VNiPt6 (P4/mmm) was studied in r2SCAN with spin–orbit coupling, where its Ni orbital magnetic moment (spin quantization axis along c) equals 0.077 Bohr magnetons and its orbital contribution to the Ni magnetic moment with spins oriented along the a axis equals 0.049 Bohr magnetons.
Sc3Fe7Ga2 (R-3m) was studied in r2SCAN with spin–orbit coupling, where its Ga orbital magnetic moment (spin quantization axis along c) equals 0.000 Bohr magnetons and its orbital contribution to the Ga magnetic moment with spins oriented along the a axis equals -0.002 Bohr magnetons.
Zr2VAu (P4/mmm) was studied in r2SCAN with spin–orbit coupling, where its Zr orbital magnetic moment (spin quantization axis along c) equals -0.001 Bohr magnetons.
Cs2LiVCl6 (P-3m1) was studied in r2SCAN with spin–orbit coupling, where its orbital moment of V with magnetisation in the [0.01 −0.16 1] direction equals -0.034 Bohr magnetons and its orbital moment of V with magnetisation in the [1 0.97 0.09] direction equals -0.033 Bohr magnetons.